{"compound": "otherwise H-covered Ge(110)", "system": "reaction SiH3CH3(g) → SiH2CH3* + H* (dissociative adsorption) at two bonded surface atoms (bare Ge and bare Ge), 1.36 nm² cell", "method": "rev-vdW-DF2//r²SCAN+rVV10", "remark": "not checked against measurements", "binding energy before reaction (negative if bound) [eV]": -0.35, "reaction energy from separated reactants to product [eV]": -1.25}
{"compound": "Si(100)(2×1) saturated with one OH/H pair per dimer (all OH on one side of the row)", "system": "reaction O-H* + HfCl4 → O-HfCl3* + HCl, 1.18 nm² cell", "method": "r²SCAN+rVV10", "length of the Hf-O bond created by the reaction, measured in the product [Å]": 1.92}
{"compound": "oxygen vacancy near the a-HfO2/a-InGaZnO4 interface", "system": "6.5 Å into the amorphous InGaZnO4 from interface 2, at a site bonded to 1 Ga + 1 In + 1 Zn", "method": "HSE06 hybrid DFT", "remark": "one site in one model", "M_tot (spin) for charge state +2 [Bohr magnetons]": 0.00, "closest Zn···In approach across the vacancy at charge state +2 [Å]": 4.14}
{"compound": "dissociation of an isolated MnBr(CO)4 molecule into Mn(CO)4 and Br⁻ upon capture of a free electron", "method": "r²SCAN-D4//ωB97X-D3(BJ)", "remark": "not checked against measurements; a ground state's spin is unsure", "reaction threshold energy from thermochemistry at 0 K [eV]": 0.01}
{"compound": "a regular Zn-O bond near the interface of amorphous HfO2 on amorphous InGa3Zn2O8", "system": "0.3 Å into the amorphous HfO2 from interface 1, total charge 0, reaction: Zn-O + H2 → Zn-H + H-O", "method": "HISS", "remark": "one path at one site in one model; the bonds that change differ from those named; an end point may not be fully relaxed; may include a change elsewhere in the stack; the end differs between HSE06 and r2SCAN; not checked against measurements", "barrier height for the reverse reaction [eV]": 0.56, "energy difference between final and initial states, E_f − E_i [eV]": -0.43}
{"compound": "As dangling bond (backed by one As, one Ga and one In) with S in place of the As near the interface of Al2O3 on As-terminated In0.5Ga0.5As(001)", "system": "0.9 Å into the In0.5Ga0.5As from interface 1, the upper As-terminated (001) face of In0.5Ga0.5As against Al2O3", "method": "TASK", "remark": "one site in one model; one charge is only metastable; includes a wider rearrangement of the stack; the same calculation in HSE06 missed its lab check", "defect transition level (-1/-2) above E_V of In0.5Ga0.5As [eV]": -0.17}
{"compound": "the gas-phase dissociative ionization e⁻ + CHF2Cl → CHF2⁺ + Cl + 2 e⁻", "method": "r²SCAN-D4//ωB97X-D3(BJ)", "reaction threshold energy from thermochemistry at 0 K [eV]": 12.38}
{"compound": "Ga DB (As_2O back-bonded) near Al2O3/GaAs(001) with Ga termination", "system": "0.8 Å into the GaAs from interface 1, the upper cation-terminated (001) face of GaAs against Al2O3, total charge 0, reaction: Ga• + H2O → Ga-OH + H", "method": "LC-ωPBE", "remark": "one path at one site in one model; the released atom ends up bonded, not free; an end point may not be fully relaxed; not checked against measurements", "formation energy of the initial state from the neutral dangling bond and gas-phase H2O [eV]": -0.48}
{"compound": "amorphous MoO3 with 4.1 × 10¹⁴ OH/cm² (model of Mo native oxide)", "system": "reaction MoOF4 → MoOF3* + F*, 1.46 nm² cell", "method": "r²SCAN+rVV10", "remark": "this method missed its lab check on barriers; from a constrained structure, not a true saddle; one patch of a glass that a learned potential made", "activation energy from the adsorbed state [eV]": 1.21, "ΔE_TS (vs. separated reactants) [eV]": 0.15}
{"compound": "an interstitial O2 molecule in amorphous In-Ga-Zn oxide (In:Ga:Zn = 2:1:2)", "system": "charge -2, as a peroxide ion, with O bonded to Zn at 1.97 Å, Zn at 2.04 Å, Ga at 2.20 Å, and O bonded to In at 2.14 Å, In at 2.36 Å", "method": "r2SCAN meta-GGA", "remark": "a learned potential made the glass", "O–O bond length [Å]": 1.487, "highest harmonic LVM wavenumber of the defect in a rigid host [cm⁻¹]": 843, "average Bader effective charge of the O in question [e]": -0.71}
{"compound": "zircon-type hafnium orthosilicate", "system": "Ge_Hf, charge -2", "method": "r2SCAN meta-GGA", "mean Bader charge per atom for 4 O atoms lying 2.2 Å from the defect center [e]": -1.49, "mean Bader charge per atom for 4 O atoms lying 2.5 Å from the defect center [e]": -1.49, "mean Bader charge per atom for 2 Si atoms lying 3.0 Å from the defect center [e]": 3.22, "mean Bader charge per atom for 4 Hf atoms lying 3.6 Å from the defect center [e]": 2.73, "Bader charge of one Si atom 3.7 Å from the defect center [e]": 3.21}
{"compound": "gaseous Hf(vinyl)(OMe)3", "system": "name: trimethoxo(vinyl)hafnium", "method": "r²SCAN-D4//ωB97X-D3(BJ)", "remark": "not checked against measurements; the ion is at best metastable", "EA_adiab [eV]": -0.40, "vertical photodetachment energy of the anion [eV]": 0.63}
{"compound": "As–Ru pair (neutral atoms, isolated)", "system": "lowest electronic state found, relative to the separate atoms", "method": "scalar-relativistic PBE0", "remark": "not checked against measurements", "energy relative to the separated atoms at R = 0.3 Å [eV]": 9073.8, "energy relative to the separated atoms at R = 0.35 Å [eV]": 6053.9, "energy relative to the separated atoms at R = 0.4 Å [eV]": 4216.4, "energy relative to the separated atoms at R = 0.45 Å [eV]": 3056.1, "energy relative to the separated atoms at R = 0.5 Å [eV]": 2193.6, "energy relative to the separated atoms at R = 0.6 Å [eV]": 1159.8}
{"compound": "gas-phase DEA channel ZrCl4(C2H4) + e⁻ → ZrCl4⁻ + C2H4", "method": "ωB97M-V//ωB97X-D3(BJ)", "remark": "not checked against measurements", "reaction threshold energy from thermochemistry at 0 K [eV]": -1.47}
{"compound": "interstitial W in amorphous Pd78Cu6Si16", "system": "relaxed from the largest voids, mean over sites", "method": "RPBE on r²SCAN geometries", "remark": "the same calculation in r2SCAN missed its lab check; a learned potential made the glass; single hops understate the barrier to diffusion", "lowest single-hop migration barrier [eV]": 0.85}
{"compound": "WOCl4 + CO → WCl4 + CO2 (O transfer, gas phase)", "method": "ωB97M-V//ωB97X-D3(BJ)", "Eckart-barrier tunneling enhancement factor at the highest saddle point of the singlet route at 100 °C": 1.2, "Eckart-barrier tunneling enhancement factor at the highest saddle point of the singlet route at 200 °C": 1.1, "Eckart-barrier tunneling enhancement factor at the highest saddle point of the singlet route at 300 °C": 1.1, "Eckart-barrier tunneling enhancement factor at the highest saddle point of the singlet route at 400 °C": 1.1}
{"compound": "hafnium zirconate (HfZrO4)", "space_group": "Pc", "system": "Cr_i, an ordered alloy, in the lowest form on its migration path", "method": "r2SCAN meta-GGA", "remark": "a rival form or path lies close; the supercell may bias an open shell's anisotropy; not checked against measurements", "minimum eigenvalue of the elastic dipole tensor P(q = +3), electron chemical potential at the VBM (positive for a defect that expands the host) [eV]": 15.4, "middle eigenvalue of the elastic dipole tensor, charge state +3, E_F at the valence band maximum (positive for lattice expansion) [eV]": 19.5, "largest eigenvalue of the defect force-dipole tensor at charge +3, with the Fermi level at the valence band edge (positive when the defect expands the lattice) [eV]": 40.2}
{"compound": "zinc blende GeSi", "space_group": "F-43m", "system": "Al_Si, ordered model, charge -1, no free-carrier scattering, 1e20 defects/cm³", "method": "HSE06 (partly with r²SCAN force constants) + T-matrix and Boltzmann transport", "remark": "the same calculation in r2SCAN missed its lab check on dopants that give free carriers; the change in the bonds probably reaches beyond the atoms calculated; the real, disordered material conducts heat much less well", "mean phonon-defect scattering rate at 0.5 THz (mass perturbation only) [ns⁻¹]": 2.2e-06, "mean phonon-defect scattering rate at 1 THz (mass perturbation only) [ns⁻¹]": 3.7e-05, "mean phonon-defect scattering rate at 1.5 THz (mass perturbation only) [ns⁻¹]": 0.00021, "mean phonon-defect scattering rate at 2 THz (mass perturbation only) [ns⁻¹]": 0.00085, "mean phonon-defect scattering rate at 3 THz (mass perturbation only) [ns⁻¹]": 0.011, "mean phonon-defect scattering rate at 4 THz (mass perturbation only) [ns⁻¹]": 0.012}
{"compound": "amorphous InGaZnO4 of low density (5.24 g/cm³)", "system": "In atom (bonded to 5 O; to 6 O without the defect; 2.87 Å from the defect) at an O vacancy holding one H (charge -1; as H on metal; the missing O was bonded to 2 In and 1 Ga; nearest metals In at 1.6 Å, In at 2.0 Å, In at 2.9 Å, In at 3.5 Å and Ga at 3.5 Å)", "method": "LAK on r²SCAN geometries", "remark": "such values missed their lab check, which had only other elements; a learned potential made the glass; metals trap two of the electrons, and in HSE06 such forms are almost never as stable as charge +1", "C_Q(¹¹⁵In) [MHz]": 397}
{"compound": "OH-terminated amorphous SiO2 (4.1 OH nm⁻²)", "system": "reaction O-H* + MoO2Cl2 → O-MoO2Cl* + HCl at a full inhibitor layer of 1,2,4-triazole (bound by triazole + OH* → C2H2N3* + H2O; 3.4 per nm²), 1.45 nm² cell, gas at 10 Pa", "method": "transition-state theory on HSE06-D3(BJ)//r²SCAN+rVV10", "remark": "not checked against measurements; one patch of a glass that a learned potential made; the slab has a lower form; with estimated vibrations", "log10 of the net turnover frequency in s⁻¹ at 250 °C, neglecting competing reactions": -16.5, "log10 of the net turnover frequency in s⁻¹ at 400 °C, neglecting competing reactions": -12.9, "log10 of the net turnover frequency in s⁻¹ at 550 °C, neglecting competing reactions": -10.5}
{"compound": "PtSi", "space_group": "Pnma", "system": "free-standing 0.56 nm thick (100) film, 8 atomic layers, both faces Si-terminated and cut 0.96 Å above the next Pt layer", "method": "PBEsol on rescaled r²SCAN geometries", "Fermi-level DOS per atom [states/(eV atom)]": 0.602}
{"compound": "amorphous In-Ga-Zn oxide (In:Ga:Zn = 1:3:6)", "system": "21 Ga atoms, defect-free, quenched sample 2", "method": "LAK on r²SCAN geometries", "remark": "such values missed their lab check; a learned potential made the glass", "mean absolute ⁷¹Ga quadrupolar coupling constant C_Q over all sites [MHz]": 18.1, "⁷¹Ga QCC C_Q (mean magnitude over the 16 atoms with oxygen coordination number 4) [MHz]": 17.8, "⁷¹Ga QCC C_Q (mean magnitude over the 5 atoms with oxygen coordination number 5) [MHz]": 19.2}
{"compound": "fully strained (unrelaxed in-plane) epitaxial Ru layer on Ir(110)", "method": "DFT (PBEsol)", "remark": "the same calculation in r2SCAN+rVV10 missed its lab check on wetting", "film growth energy per atom for ML 1 with unstrained bulk metal as the reference (negative sign = wetting) [eV]": 0.03, "ΔE per atom for adding monolayer 2 from unstrained bulk metal [eV]": 0.10, "ΔE per atom for adding monolayer 3 from unstrained bulk metal [eV]": 0.04, "change in surface energy on adding the first monolayer, relative to the bulk metal [J/m^2]": 0.05, "binding energy per atom of the first monolayer relative to free atoms (positive = bound) [eV]": 7.74, "energy per atom to bury the first monolayer beneath the top substrate layer [eV]": -0.07}
{"compound": "wurtzite AlN alloyed with Nd at 25% of the cation sites", "system": "stress-free, one quasi-random Al36Nd12N48 cell", "method": "r2SCAN meta-GGA", "remark": "the same calculation in r2SCAN+rVV10 missed its lab check", "ε∞ (E ⊥ c)": 5.41, "optical dielectric constant along the c-axis": 5.42}
{"compound": "interstitial W in amorphous Ti47N33O20", "system": "relaxed from the largest voids, mean over sites", "method": "r2SCAN meta-GGA", "remark": "a learned potential made the glass", "Q_B(W), relaxed site [e]": 0.84, "Bader atomic volume of W in the relaxed resting position [Å³]": 16.1, "magnetic moment on W at its relaxed site [Bohr magnetons]": 0.0, "nearest-neighbour distance from W at its equilibrium position [Å]": 2.05}
{"compound": "bare W(110)", "system": "Hf(NO3)4 adsorbed on a full inhibitor layer of butanethiol (bound by BuSH → C4H9* + S* + ½ H2; 2.7 per nm²), 1.48 nm² cell", "method": "transition-state theory on rev-vdW-DF2//r²SCAN+rVV10", "remark": "not checked against measurements; its electronic state is in doubt; the adsorbed precursor is ionized, so this holds only at about one per cell; with estimated vibrations", "Arrhenius activation energy for molecular desorption (250 °C) [eV]": 0.78, "common logarithm of k_des in s⁻¹ for the molecularly adsorbed species leaving intact at 150 °C": 8.3, "common logarithm of k_des in s⁻¹ for the molecularly adsorbed species leaving intact at 250 °C": 10.1, "common logarithm of k_des in s⁻¹ for the molecularly adsorbed species leaving intact at 350 °C": 11.3}
{"compound": "saddle point of the gas-phase H2O + c-(NHSiH2NHSiH2) → NH2SiH2NHSiH2OH reaction", "system": "singlet path; second reactant: a molecular model of a silazane ring of two Si; surface modeled: silicon nitride", "method": "ωB97X-D3(BJ)", "abs(ν_imag) [cm⁻¹]": 489, "overall charge on the first reactant's atoms by Hirshfeld (stockholder) partitioning [e]": 0.17}
{"compound": "CH2FCHF + H⁺ + 2e⁻ channel in the electron ionization of gas-phase CH2FCH2F", "system": "parent molecule: 1,2-difluoroethane", "method": "CCSD(T)//ωB97X-D3(BJ)", "reaction threshold energy from thermochemistry at 0 K [eV]": 17.83}
{"compound": "HCl* → Cl* + H* on Ir(111)", "method": "harmonic transition-state theory on rev-vdW-DF2", "remark": "this method missed its lab check on barriers", "log10(k_1/s⁻¹), forward step, T = 200 °C": 12.0, "log10(k_1/s⁻¹), forward step, T = 300 °C": 11.9, "log10(k_1/s⁻¹), forward step, T = 400 °C": 11.9, "base-10 logarithm of the per-site reverse rate constant in s⁻¹ at 300 °C and unit coverages": 3.2, "log10 of the probability of reaction per surface impingement from the gas at 300 °C": -0.2}
{"compound": "wurtzite GaN alloyed with Lu at 16.7% of the cation sites", "system": "(0001) film at 0% biaxial strain, one quasi-random Ga40Lu8N48 cell, uniform polarization reversal through the layered hexagonal structure", "method": "DFT-LDA", "remark": "not checked against measurements", "activation barrier for ferroelectric switching [meV per formula unit]": 452.6, "energy offset of the reversed-polarization state from the starting state, without dopant migration [meV per formula unit]": 1.5, "½ΔP on switching, c-axis component [μC cm⁻²]": 125.6}
{"compound": "monoclinic HfO2", "system": "technetium on the hafnium site, total spin moment of 1 μB in the +2 charge state and 2 μB in the +1 charge state", "method": "DD-r²SCAN", "remark": "the host also self-traps holes; such values missed their lab check", "E_em^vert (h⁺ capture, initial q = +1) [eV]": 0.31, "vertical photoionization energy for hole emission from charge state +2 [eV]": 2.29}
{"compound": "amorphous In-Ga-Zn oxide (In:Ga:Zn = 5:1:6)", "system": "O atom (bonded to 1 In and 3 Zn; 3.05 Å from the defect) at interstitial H (charge +1; as a hydroxyl; nearest metals Zn at 2.5 Å, Zn at 2.6 Å, In at 2.7 Å, In at 3.0 Å and Zn at 3.3 Å)", "method": "LAK on r²SCAN geometries", "remark": "such values missed their lab check; a learned potential made the glass; the sign means little, as η is near 1", "electric quadrupole coupling constant C_Q of the O-17 nucleus [MHz]": 1.18}